DFT-r2SCAN predicts that ordered Mg0.8Hg0.2S0.8Te0.2 (Cm) has an effective mass of electrons of 0.25 m_e.